First-principles data

methyl-terminated amorphous SiO$_2$ with residual OH (2.8 Si-CH$_3$ and 1.4 OH per nm²), a model of SiOCH, reaction O-H* + Ir(acac)3 → O-Ir(acac)2* + Hacac (Ir(acac)3 = tris(acetylacetonato)iridium) at a full inhibitor layer of (dimethylamino)trimethylsilane (bound by SiMe3(NMe2) + H* → SiC3H9* + C2H7N; 0.7 per nm²), surface cell area 1.45 nm², p = 10 Pa by transition-state theory on ωB97M-V//r2SCAN+rVV10 (remark: not checked against measurements; one patch of a glass that a learned potential made; the slab may have a lower form; with estimated vibrations) -> log10 of the rate constant of desorption of the gaseous product in s⁻¹ (250 °C) 2.8, log10 of the reaction probability per collision (250 °C) -23.5
amorphous HfO$_2$ surface with an OH density of 6.7 nm⁻², reaction O-H* + HfCl4 → O-HfCl3* + HCl at a full inhibitor layer of CF3C2H4SH (bound by CF3C2H4SH + OH* → C3H4SF3* + H2O; 3.3 per nm²), less one molecule per cell,, surface cell area 1.19 nm², p = 10 Pa by transition-state theory on r2SCAN+rVV10 (remark: not checked against measurements; one patch of a glass that a learned potential made; with estimated vibrations) -> log10 of the rate constant of desorption of the gaseous product in s⁻¹ (250 °C) 11.9, log10 of the reaction probability per collision (250 °C) 0.0
bare C54-TiSi2(001), reaction C4H12NSi* + H2O → C4H13NSi + OH* at a full inhibitor layer of bis(dimethylamino)dimethylsilane (bound by SiMe2(NMe2)2 → SiC4H12N* + C2H6N*; 1.3 per nm²), 1.57 nm² cell, gas at 10 Pa by transition-state theory on r2SCAN+rVV10 (remark: this method missed its lab check on layers' densities and losses; the slab has a lower form) -> log10 of the rate constant of desorption of the gaseous product in s⁻¹ (250 °C) 8.5, log10 of the reaction probability per collision (250 °C) -1.4
clean Cu(111) surface, reaction [C2H4S2]H* + Ru(EtCp)2 → [C2H4S2]Ru(EtCp)* + EtCpH (Ru(EtCp)2 = bis(ethylcyclopentadienyl)ruthenium) at a full inhibitor layer of 1,2-ethanedithiol (bound by ethanedithiol → C2H5S2* + ½ H2; 6.1 per nm²), surface cell area 1.48 nm², p = 10 Pa by transition-state theory on r2SCAN+rVV10 (remark: not checked against measurements; with estimated vibrations) -> log10 of the rate constant of desorption of the gaseous product in s⁻¹ (250 °C) 2.6, log10 of the reaction probability per collision (250 °C) -13.3
hydroxylated monoclinic ZrO2(-111), with 4.5 bridging OH per nm², carrying the product of Ru(dmbd)(CO)3 → Ru(dmbd)(CO)2* + CO, reaction Ru(dmbd)(CO)2* + H2 → Ru(dmbd)(CO)2(H2) (which leaves the surface), surface cell area 1.33 nm², p = 10 Pa by transition-state theory on r2SCAN+rVV10 (remark: not checked against measurements) -> log10 of the rate constant of desorption of the gaseous product in s⁻¹ (250 °C) 12.2, log10 of the reaction probability per collision (250 °C) -6.9
amorphous Al$_2$O$_3$ bearing 7.2 fluorine atoms per square nanometer, reaction F* + HfCl4 → Cl* + HfFCl3, surface cell area 1.11 nm², p = 10 Pa by transition-state theory on HSE06-D3(BJ)//r2SCAN+rVV10 (remark: not checked against measurements; one patch of a glass that a learned potential made; other bonds change too; the slab has a lower form) -> log10 of the rate constant of desorption of the gaseous product in s⁻¹ (250 °C) 3.0
bare TiN(100), reaction [C6H6N]* + WCl5 → Cl* + [C6H6N]WCl4 at a full inhibitor layer of aniline (bound by aniline → C6H6N* + ½ H2; 4.5 per nm²), 1.78 nm² cell, gas at 10 Pa by transition-state theory on optB88-vdW//r2SCAN+rVV10 (remark: not checked against measurements; in the adsorbed product the ligand only bridges to the surface; the separated products may be too high; with estimated vibrations) -> log10 of the rate constant of desorption of the gaseous product in s⁻¹ (400 °C) 11.0
H-passivated Ge(100)-2×1 with each dimer atom bonded to one H, reaction Ge-H* + B2H6 → Ge-B2H5* + H2, surface cell area 1.28 nm², p = 10 Pa by transition-state theory on HSE06-D3(BJ)//r2SCAN+rVV10 (remark: not checked against measurements; other bonds change too) -> log10 of the rate constant of desorption of the gaseous product in s⁻¹ (250 °C) 12.2